{"compound": "zincblende indium monophosphide", "system": "pair made of a phosphorus monovacancy and a selenium substitutional on phosphorus (V_P–Se_P), charge +1, spin 1/2, about C1 symmetry, nucleus: P with 4 In at 2.55 to 2.56 Å, 2.55 Å from the atom with the most spin", "method": "hybrid DFT (HSE06)", "remark": "this charge is never the stable one; the isotropic part lacks core polarization", "smallest-magnitude principal value of the ³¹P hyperfine tensor [MHz]": 106, "³¹P hyperfine parameter A_yy (principal value of intermediate magnitude) [MHz]": 108, "³¹P HFC A_zz (principal value of largest magnitude) [MHz]": 172}